First-principles data

## amorphous Ga-Zn-O with Ga:Zn = 5:1, O atom (bonded to 1 Ga and 2 Zn at 1.88 to 1.93 Å), melt-quench model no. 1, without defects
r2SCAN meta-GGA results
remark: such values missed their lab check; a learned potential made the glass
C_Q (e²qQ/h) of ¹⁷O: 5.38 MHz
quadrupolar asymmetry parameter η<sub>Q</sub>: 0.50

## a 4-layer stack of MoS2 in AbA BcB AbA BcB stacking, sites lettered from the bottom, anions in capitals
HSE06 on r2SCAN+rVV10 geometries results
remark: not checked against measurements
calculated E<sub>g</sub>: 1.5 eV

## gas-phase reaction AlMe → Al + Me
a collision-limit estimate on ωB97M-V//PBE0-D3(BJ) results
remark: not checked against measurements
common logarithm of an upper bound on the high-pressure-limit rate constant in s⁻¹ at 200 °C: -17.7
common logarithm of an upper bound on the high-pressure-limit rate constant in s⁻¹ at 300 °C: -11.8
common logarithm of an upper bound on the high-pressure-limit rate constant in s⁻¹ at 400 °C: -7.6

## gas-phase EI fragmentation pathway MgBr(OH) + e⁻ → Mg(OH) + Br⁺ + 2e⁻
B2GP-PLYP-D3(BJ)//ωB97X-D3(BJ) results
remark: not checked against measurements
thermochemical threshold at 0 K: 15.80 eV

## Ru (#194), freestanding (0001) thin film (t = 1.07 nm), 5-layer slab
r2SCAN meta-GGA results
N(E<sub>F</sub>): 1.13 states/(eV atom)

## Co atom dissolved interstitially in amorphous SiO<sub>2</sub>, total charge +1, sample mean over the set of cells
r2SCAN meta-GGA results
remark: a learned potential made the glass
Co Bader charge, initial configuration of migration: 0.82 e
net magnetic moment (spin) before the hop: 2 μB
distance between Co and the closest neighboring atom in the initial configuration for migration: 2.08 Å
host strain energy at the start of the migration path: 0.55 eV

## gaseous MgHEt, name: ethylhydridomagnesium
PBE0-D3(BJ)//ωB97X-D3(BJ) results
remark: not checked against measurements
IP_vert: 8.39 eV
adiabatic ionization energy (AIE): 7.85 eV

## H interstitial in amorphous In-Ga-Zn-O (In:Ga:Zn = 2:3:1), N = 174 atoms, sample 1
HSE06 + transition-state theory with r2SCAN prefactors results
remark: a learned potential made the glass; the activation energy is too high, to judge by measurements
diffusion activation energy of the defect (charge state +1, 100–400 °C): 1.27 eV
log10 D<sub>0</sub> (cm²/s), q = +1, 100–400 °C: -0.9

## SiMe3(OH) adsorbed on bare RuAl(110), not dissociated, surface concentration 1.00E14 cm-2
rev-vdW-DF2 results
remark: the same calculation in r2SCAN+rVV10 missed its lab check
binding energy to the surface (negative if bound): -0.89 eV

## gas-phase ion-pair formation e⁻ + HfCp2Me2 → HfCpMe2⁺ + Cp⁻ + e⁻
r2SCAN-D4//ωB97X-D3(BJ) results
remark: not checked against measurements
thermochemical threshold at 0 K: 8.53 eV

## a-In–Ga–Zn–O with cation ratio In:Ga:Zn = 1:2:1, O atom (bonded to 1 In and 2 Ga; 2.74 Å from the defect) at an O vacancy holding one H (charge -1; as H on metal; the missing O was bonded to 3 Ga; nearest metals In at 1.6 Å, Zn at 1.7 Å, In at 2.6 Å, Ga at 2.7 Å and Zn at 3.9 Å)
HSE06 on r2SCAN geometries results
remark: such values missed their lab check; a learned potential made the glass; metals trap two of the electrons, and in HSE06 such forms are almost never as stable as charge +1
C_Q (e²qQ/h) of ¹⁷O: 5.48 MHz

## the gas-phase ion-pair formation e⁻ + tBuNHNH2 → (CH3)2CNHNH2⁺ + CH3⁻ + e⁻, parent molecule: tert-butylhydrazine
B2GP-PLYP-D3(BJ)//ωB97X-D3(BJ) results
remark: not checked against measurements
thermochemical threshold at 0 K: 8.45 eV

## diamond cubic Si (#227), S<sub>Si</sub>–O<sub>i</sub> complex, charge 0, Cs symmetry, atom: the defect's S, with 3 Si and 1 O as neighbours
r2SCAN meta-GGA results
largest eigenvalue of the on-site force-constant matrix (all other atoms held fixed): 15.3 eV/Å²
on-site force constant along the intermediate principal axis (all other atoms fixed): 6.54 eV/Å²
minimum principal value of the onsite force-constant tensor Φ<sub>ii</sub> (all other atoms clamped): 5.09 eV/Å²

## aqueous oxidation of the Si-Si bond of SiH2(OH)-SiH2BH3⁻ (a cluster model of boron-doped silicon) by peracetic acid, stepwise oxidation mechanism, 3 additional explicit waters, etchant concentration 1 mol/L
ωB97M-V/SMD//B3LYP-D4 results
remark: this method missed its lab check
gas-phase electronic contribution to ΔG‡ at 25 °C: -10.7 kJ mol⁻¹
implicit solvation contribution to the free energy barrier at 25 °C: 39.4 kJ mol⁻¹
ZPE correction to the activation free energy at 25 °C: 8.2 kJ mol⁻¹
thermal enthalpy correction to ΔG‡ (excluding ZPE) at 25 °C: -5.2 kJ mol⁻¹
−TΔS‡ at 25 °C: 64.8 kJ mol⁻¹

## reaction Ti(N(CH3)2)(Cp)* → Ti(N(CH3)2)* + (Cp)* on Al-terminated γ-TiAl(110)
RPBE//rev-vdW-DF2 results
remark: may include the slab's own magnetism
activation barrier relative to the adsorbed reactant: 1.95 eV

## InGaZnO<sub>4</sub> (amorphous, low density, 4.75 g/cm³), Zn atom (neighbours O at 1.90, 1.91, 1.97 and 1.98 Å; nearest metal Zn at 2.91 Å), melt-quench model no. 4, without defects
r2SCAN meta-GGA results
remark: not checked against measurements; a learned potential made the glass
Zn 1s binding energy shift in the initial-state approximation, relative to the Zn mean in the pristine film: -0.61 eV

## Ni-doped polar orthorhombic Hf<sub>0.5</sub>Zr<sub>0.5</sub>O<sub>2</sub> (Pca2₁) with Ni on 6.25% of cation sites and charge-compensating vacancies on 3.12% of O sites, stress-free, single Hf<sub>15</sub>Zr<sub>15</sub>Ni<sub>2</sub>O<sub>62</sub> special quasirandom structure, lowest-barrier path found without constraints for polarization reversal in 32 formula units
r2SCAN+rVV10 results
remark: an electronic state is unsure
cell volume per cation at the saddle point: 33.58 Å³
calculated E<sub>g</sub> (at the transition state): 1.9 eV

## Al-doped polar orthorhombic Hf<sub>0.5</sub>Zr<sub>0.5</sub>O<sub>2</sub> (Pca2₁) with Al on 6.25% of cation sites and charge-compensating vacancies on 1.56% of O sites, coherent with the (111) plane of the polar phase at +3% biaxial strain, in its own most stable orientation, one SQS supercell (Hf<sub>15</sub>Zr<sub>15</sub>Al<sub>2</sub>O<sub>63</sub>)
r2SCAN+rVV10 results
remark: the best-oriented polar phase is strongly distorted
effective CN of O: 3.2
average bond distance of O to its bonded neighbors: 2.118 Å

## gaseous SnFI2, name: fluorodiiodotin
ωB97M-V//ωB97X-D3(BJ) results
remark: not checked against measurements; probably a little low, as the bonds to iodine come out too short
EA_v: 3.22 eV
anion vertical electron detachment energy (VEDE): 4.15 eV

## the gas-phase reaction CoCp2 + Si(NH2)4 → Co(NHSi(NH2)3)Cp + CpH, second reactant: a molecular model of an amino group; surface modeled: silicon nitride
ωB97X-D3(BJ) results
remark: another of the model's groups binds in the highest saddle, which may lie too low
S(TS) − S(separated reactants) at 298 K and 1 bar on the doublet spin surface: -172.2 J/(mol K)
ZPE(TS) − ΣZPE(isolated reactants) for the doublet path: -4.7 kJ mol⁻¹

## an O vacancy with added 2 H near the interface of amorphous HfO2 on monolayer WSe2, 2.0 Å into the amorphous HfO2 from interface 1
TASK results
remark: one site in one model; the passivant doesn't stay bonded at the defect; a nearby site is lower; a lower state of another sort isn't counted; an unsure charge correction; the same calculation in HSE06 missed its lab check
trap energy above the valence band of 1L WSe<sub>2</sub>, +4/+2 transition: 0.53 eV

## N dangling bond bonded to two Si and one Ga, close to the interface of Si<sub>3</sub>N<sub>4</sub> on polar Al<sub>0.25</sub>Ga<sub>0.75</sub>N faces, 1.4 Å into the amorphous Si3N4 from interface 1, the metal face, (0001), of Al0.25Ga0.75N against Si3N4
HSE06 hybrid DFT results
remark: one site in one model
total spin moment in charge state -1: 0.00 μB
minimum bond length at the N atom (N–Si bond), charge state -1: 1.717 Å
IAO atomic charge of N for the defect in charge state -1: -1.02 e

## H at an O vacancy site in amorphous In Zn oxide with In and Zn in the atomic ratio 2:1, averaged across sites
r2SCAN meta-GGA results
remark: a learned potential made the glass; not checked against measurements
reaction energy of H<sub>2</sub> gas with the vacancy to fill it, per H atom, charge 0 empty and +1 filled, Fermi level at the conduction band edge (CBM), negative if favorable: -0.85 eV
reaction energy of H<sub>2</sub> gas with the vacancy to fill it, per H atom, charge +2 empty and +1 filled, Fermi level at the conduction band edge (CBM), negative if favorable: 0.28 eV

## the gas-phase reaction AlMe3(NH3) → AlMe3 + NH3
a collision-limit estimate on ωB97M(2)//PBE0-D3(BJ) results
remark: not checked against measurements
common logarithm of an upper bound on the high-pressure-limit rate constant in s⁻¹ at 200 °C: 7.0
common logarithm of an upper bound on the high-pressure-limit rate constant in s⁻¹ at 300 °C: 8.7
common logarithm of an upper bound on the high-pressure-limit rate constant in s⁻¹ at 400 °C: 9.9

## monoclinic ZrO<sub>2</sub>, Te<sub>O</sub>, O site type: 4 × Zr at mean 2.21 Å, spin polarization 0 μB at q = +4 and 1 μB at q = +3
HSE06 hybrid DFT results
remark: it has rearranged away from the named sites; one charge is never the lowest (negative U); an unsure charge correction; such values missed their lab check
emission FWHM at 0 K for electron capture in charge state +4: 0.49 eV

## reaction Mo(N(CH3)2)4* + H* → Mo(N(CH3)2)3* + HN(CH3)2* on Mo(111)
optB88-vdW//rev-vdW-DF2 results
remark: this method puts whole depositions too far uphill
ΔE<sub>r</sub> (each adsorbed species calculated separately): -2.48 eV

## V_O defect in the interface region of a-HfO<sub>2</sub> on a-InGa<sub>3</sub>Zn<sub>2</sub>O<sub>8</sub>, distance to interface 1 = 6.3 Å, in a-InGa<sub>3</sub>Zn<sub>2</sub>O<sub>8</sub>, nearest neighbors 2 × Ga, 1 × In
HSE06 hybrid DFT results
remark: one site in one model; shallow levels aren't counted; a nearby site is lower; a lower state of another sort isn't counted; a lower structure may be missing
thermodynamically stable charge state with E<sub>F</sub> at the valence band maximum of amorphous InGa<sub>3</sub>Zn<sub>2</sub>O<sub>8</sub>: 2 e
stable charge state at the CBM of amorphous InGa<sub>3</sub>Zn<sub>2</sub>O<sub>8</sub>: 0.00 e

## wurtzite ZnO alloyed with Be at 41.7% of the cation sites, fully relaxed Zn<sub>28</sub>Be<sub>20</sub>O<sub>48</sub> supercell, one special quasi-random structure
DFT (PBEsol) results
remark: not checked against measurements
c-axis longitudinal acoustic velocity with piezoelectric stiffening: 7.44 km/s

## gas-phase dissociation Al(iPr)3 → Al(iPr)2 + iPr
B2GP-PLYP-D3(BJ)//ωB97X-D3(BJ) results
remark: not checked against measurements
bond dissociation energy at 0 K: 2.96 eV

## fluorite-type NiSi<sub>2</sub>
RPBE results
remark: not checked against measurements
ρ₀λ product (constant mean free path approximation): 12.6 ×10⁻¹⁶ Ω m²

## bixbyite In2O3 (Ia-3), Fe on In's site, charge +2, spin 3/2, on the In site with 6 O at a mean 2.18 Å, about S6 symmetry, nucleus: In with 6 O at 2.10 to 2.33 Å, 3.33 Å from the atom with the most spin, mean of 6 alike
DD-PBE0 on HSE06 geometries results
remark: the sign means little, as η is near 1
e²Qq/h of ¹¹⁵In: 178 MHz

## substrate-free HfO<sub>2</sub> film 6 cation layers thick, cut parallel to the (100) plane of the monoclinic P21/c crystal, 3 H<sub>2</sub>O adsorbed on each surface per 27 Å² cell
LDA on r2SCAN+rVV10 geometries results
remark: not checked against measurements
E − E<sub>ref</sub> (ref.: bulk monoclinic P21/c with isolated H<sub>2</sub>O at 0 K): -271.1 meV per cation